{"formula": "CsMnHfSbTe₂", "sg": "Cmcm", "xc": "r2SCAN+rVV10", "max. atomic moment [Bohr magnetons]": 4.02, "saturation magnetization [T]": 0.00, "min(E_non-FM) − E_FM [meV per magnetic atom]": -114}
{"formula": "MnFe₂Sb₃O₁₂", "sg": "I4₁md", "xc": "r2SCAN+U", "max. atomic moment [Bohr magnetons]": 3.99, "saturation magnetization [T]": 0.23, "min(E_non-FM) − E_FM [meV per magnetic atom]": -62}